DFT results

formula; method; remark; per-path rate constant for adatom exchange with a surface atom at 25 °C [s⁻¹]; per-path rate constant for adatom exchange with a surface atom at 100 °C [s⁻¹]; per-path rate constant for adatom exchange with a surface atom at 250 °C [s⁻¹]; per-path rate constant for adatom exchange with a surface atom at 400 °C [s⁻¹]
a single W adatom on W(110) with Sn in a quarter of its top layer; transition-state theory on r2SCAN+rVV10; "not checked against measurements; the added element's arrangement is assumed; the prefactor is assumed, and may be tenfold off"; 1.7e-22; 1.2e-15; 7.9e-08; 0.0017
single Ru adatom on Mo(110) with In in a quarter of its top layer; transition-state theory on RPBE with r2SCAN+rVV10's prefactor; "not checked against measurements; the added element's arrangement is assumed; the prefactor is assumed, and may be tenfold off"; 6.7e-17; 3.4e-11; 0.00011; 0.45
single Ru adatom on Ta(110) with Ag in a quarter of its top layer; transition-state theory on PBEsol with r2SCAN+rVV10's prefactor; "not checked against measurements; the added element's arrangement is assumed; the prefactor is assumed, and may be tenfold off"; 2.5e-16; 1.1e-10; 0.00029; 1.0
lone Co atom adsorbed on Cu(100) with both in-plane lattice constants expanded by 3%; transition-state theory on RPBE with r2SCAN+rVV10's prefactor; "not checked against measurements; the prefactor is assumed, and may be tenfold off"; 250000; 7e+06; 3.1e+08; 2.5e+09
a single Co adatom on one layer of pseudomorphic Ni on Ru(0001); transition-state theory on r2SCAN+rVV10 with PBEsol's prefactor; "not checked against measurements; it's partly embedded in the top layer; the added element's arrangement is assumed; the prefactor is assumed, and may be tenfold off"; 490000; 1.2e+07; 5e+08; 3.8e+09
a single Mo adatom on Co(10-10); transition-state theory on RPBE; "the same calculation in r2SCAN+rVV10 missed its lab check on barriers; functionals disagree on its spin; the prefactor is assumed, and may be tenfold off"; 0.0045; 4.8; 14000; 1.1e+06